rev-vdW-DF2 predicts that the reaction Al(CH3)3Cl* → Al(CH3)3* + Cl* on Al-terminated D023-ZrAl3(110) has a breaking Al-Cl bond distance at the TS of 3.52 Å, an absolute value of the transition-state imaginary frequency, frozen slab of 55 1/cm, a net adsorbate charge at the transition state from Bader analysis of -0.95 e and a ZPE correction to the forward barrier of -0.03 eV.
rev-vdW-DF2 gives the reaction AlCl* + H* → Al* + HCl* on Al/Cu-terminated η2-CuAl(001) (axes b < c < a) a breaking Al-Cl bond distance at the TS of 2.76 Å, a r(Cl···H) of the newly forming bond in the transition structure of 1.43 Å, an absolute value of the transition-state imaginary frequency, frozen slab of 199 1/cm, a net adsorbate charge at the transition state from Bader analysis of 0.03 e and a ZPE correction to the forward barrier of -0.05 eV.